First-principles data

α-cristobalite SiO2(101) surface with 4.9 single silanol groups per nm², N atom (in C6H18N3O3Sn; bonded to 2 C and Sn; accepting an H bond from O; one of 3 alike) of the adsorbed product of the step O-Sn(NMe2)3* + O3 → O-Sn(NMe2)2(NMeCH2-OOOH)* (earlier: Sn(NMe2)4 binds at O-H and loses NMe2 as HNMe2), areal coverage of 0.61 per square nanometer; r²SCAN ΔSCF on r²SCAN+rVV10 geometries (remark: not checked against measurements; the product may have lower forms); XPS chemical shift of N 1s relative to nitrogen bonded to 2 C and Sn in gaseous tetrakis(dimethylamino)tin: 1.16 eV; initial-state contribution to the N 1s core-level shift relative to N bonded to 2 C and Sn in gas-phase Sn(NMe2)4: 1.71 eV; final-state (screening) part of the N 1s shift (relative to N bonded to 2 C and Sn in gaseous Sn(NMe2)4): -0.55 eV